{"compound": "H2 Li1 O4 P1", "space_group": "C2, no. 5", "method": "r²SCAN+D4", "ρ_calc [g/cc]": 2.27, "E_hull (compound itself excluded from the hull) [meV/atom]": 24, "experiment": "H2 Li1 O4 P1 (Pna21): density = 2.03 g/cm³"}
{"compound": "Hg2 In4 Pd5", "space_group": "I4/mmm, no. 139", "method": "r2SCAN", "ρ_calc [g/cc]": 11.67, "E_hull (compound itself excluded from the hull) [meV/atom]": 37, "cohesive energy E_c [eV/atom]": 3.26, "density of states at the Fermi level [per eV per atom]": 0.34}
{"compound": "Mg12 S11 Te1", "space_group": "P2₁/m, no. 11", "method": "r2SCAN", "ρ_calc [g/cc]": 2.91, "E_hull (compound itself excluded from the hull) [meV/atom]": 35, "cohesive energy E_c [eV/atom]": 3.90}
{"compound": "SiO2", "space_group": "C2/m", "method": "r²SCAN+rVV10", "ρ_calc [g/cc]": 1.98, "E_hull (compound itself excluded from the hull) [meV/atom]": 47, "cohesive energy E_c [eV/atom]": 6.51, "experiment": "SiO2 (amorphous, fused quartz fiber): density = 2.2 g/cm³; SiO2 (α-quartz, P3121): cohesive energy = 1857 kJ/mol (298 K, atomisation enthalpy at 25 °C)"}
{"compound": "As2 Pd7 Sb1", "space_group": "I4/mmm, no. 139", "method": "r2SCAN", "ρ_calc [g/cc]": 10.19, "E_hull (compound itself excluded from the hull) [meV/atom]": 20, "cohesive energy E_c [eV/atom]": 4.08, "density of states at the Fermi level [per eV per atom]": 0.51}
{"compound": "Al1 Cs2 Ge2 Mg1", "space_group": "P4̄m2, no. 115", "method": "r2SCAN", "ρ_calc [g/cc]": 4.06, "E_hull (compound itself excluded from the hull) [meV/atom]": 49, "cohesive energy E_c [eV/atom]": 2.62, "density of states at the Fermi level [per eV per atom]": 0.65}
{"compound": "CaLa3Sb4S12", "space_group": "P1", "method": "r2SCAN", "ρ_calc [g/cc]": 4.42, "E_hull (compound itself excluded from the hull) [meV/atom]": 74, "cohesive energy E_c [eV/atom]": 4.25, "density of states at the Fermi level [per eV per atom]": 0.29}
{"compound": "Ac2 Ag1 O2 P1", "space_group": "P6₃/mmc, no. 194", "method": "r2SCAN", "ρ_calc [g/cc]": 8.30, "E_hull (compound itself excluded from the hull) [meV/atom]": -19, "cohesive energy E_c [eV/atom]": 5.61}
{"compound": "Ba1 Sc8 Zr31", "space_group": "P6̄m2, no. 187", "method": "r2SCAN", "ρ_calc [g/cc]": 5.76, "E_hull (compound itself excluded from the hull) [meV/atom]": 78, "cohesive energy E_c [eV/atom]": 5.21, "density of states at the Fermi level [per eV per atom]": 0.79}
{"compound": "KPd4Se2F4", "space_group": "P-42m", "method": "r2SCAN", "ρ_calc [g/cc]": 5.65, "E_hull (compound itself excluded from the hull) [meV/atom]": 52, "cohesive energy E_c [eV/atom]": 3.61, "density of states at the Fermi level [per eV per atom]": 0.36}
{"compound": "Al3 In1 Sb4", "space_group": "Pmn2₁, no. 31", "method": "r²SCAN+rVV10", "ρ_calc [g/cc]": 4.66, "E_hull (compound itself excluded from the hull) [meV/atom]": 8, "cohesive energy E_c [eV/atom]": 3.35}
{"compound": "Mn2Fe5AuN7", "space_group": "R3m", "method": "r2SCAN", "ρ_calc [g/cc]": 6.67, "E_hull (compound itself excluded from the hull) [meV/atom]": 86, "cohesive energy E_c [eV/atom]": 4.62, "density of states at the Fermi level [per eV per atom]": 0.24}